GGA-PBEsol run on W4Mo3 in C2/m, (001) surface, 5.2 Å film finished: theoretical band gap = 0.00 eV
GGA-PBEsol run on ZnC4H2O4 in C2/c finished: lattice constant a = 7.199 Å, lattice constant b = 6.556 Å, lattice constant c = 13.35 Å
LDA run on β-AuTi3 in Pm-3n, palladium at the titanium position, 1 of 24 replaced (remark: doubtful: it includes the strain energy of another functional's geometry) finished: substitution energy = -0.37 eV
SG4 run on Ba3In4Sr2 in P-3m1, hafnium at the strontium position, 1 of 8 replaced (remark: doubtful: it includes the strain energy of another functional's geometry) finished: substitution energy = 1.66 eV
r²SCAN run on Nb4O5(001) in P42/nmc, t_film = 4.8 Å finished: work function = 4.20 eV
MACE-MPA-0 (machine-learned potential) run on BaGaInO4 in Imma finished: volume = 15.5 Å³ per atom
HSE run on FMoO4Sc in C2/m, neutral missing oxygen atom (site 2 of 3), simulation box of 28 atoms finished: theoretical widest gap near the Fermi level = 2.804 eV, theoretical gap between filled and empty levels = 2.357 eV
MACE-MPA-0 (machine-learned potential) run on Cl4CrCs2I2In in I4/mmm finished: volume = 37.3 Å³ per atom
r²SCAN run on LuO3Y in Cm, sulfur at the oxygen position (site 7 of 9), 1 of 18 replaced finished: substitution energy = 4.64 eV
GGA-PBEsol run on C6Hf2Ta3V(100) in C2/m, t_film = 14.1 Å finished: work function = 3.67 eV
GGA-PBEsol run on In3AlN2As2 in Cm, (010) surface, 9.1 Å film finished: electron affinity = 4.53 eV
r²SCAN run on C2PtV5 in Immm finished: lattice constant a = 3.037 Å, lattice constant b = 5.469 Å, lattice constant c = 11.01 Å, density = 8.608 g/cm³, mean distance to the nearest neighbour = 2.159 Å, mean distance from V to its 2 nearest neighbours = 2.090 Å
optPBE-vdW run on HfMoNiTi in P4mm finished: density of states within about 0.4 eV of the Fermi level = 0.882 states/eV per atom
N12 run on Al2Mo5Ti in P-4m2, neutral aluminum antisite on the titanium site, simulation box of 32 atoms finished: density of states within about 0.4 eV of the Fermi level = 0.640 states/eV per atom
r²SCAN+SOC run on CGeSi in P1, antimony at the germanium position (site 3 of 4), 1 of 8 replaced (remark: doubtful: it includes the strain energy of another functional's geometry) finished: substitution energy = 1.25 eV
GGA-PBEsol run on Y2PdAu3Al4 in P-4m2 finished: density of states within about 0.4 eV of the Fermi level = 0.485 states/eV per atom